DFT results

| Crystal | Symmetry | Case | Functional | Remark | Result |
|---|---|---|---|---|---|
| CdTl4P4Se | R3m | +3.6% uniaxial strain along [1-100], other dimensions held | DFT-HSE06 | - | theoretical energy gap 0.00 eV |
| VMo2Mn6Si3 | C2/m | - | HISS | - | theoretical energy gap 0.00 eV |
| ordered Sn0.25Ge0.75O2 | C2/m | - | GLLB-SC | - | electron effective mass 0.26 m₀ |
| Co3NiPt2 | C2/m | - | PBEsol+DMFT | - | largest screened d-shell local moment in the paramagnetic phase 1.443 μB; largest instantaneous d-shell moment m_inst 1.840 μB; effective mass enhancement 3.504 |
| Ag2BiCl4S2Sb | Amm2 | - | r2SCAN+D3(BJ) | - | atomic volume 23.5 Å3/atom |
| AlNi2Sc3 | P4/mmm | - | LAK | doubtful: it includes the strain energy of another functional's geometry | E_f -0.42 eV atom⁻¹ |
| S4SeTa3Te | - | freestanding sheet | DFT (LDA) | doubtful | DOS within ~0.2 eV of E_F 0.545 states/eV per atom |
| AsCsK2O4 | I-42m | uniaxially strained by +1% along [110] | DFT-HSE06 | - | theoretical lowest direct bandgap 5.201 eV; hole effective mass m_h* harmonically averaged over directions 3.697 m₀; elastic strain energy 0.101 meV atom⁻¹; tension-positive uniaxial stress 0.159 GPa |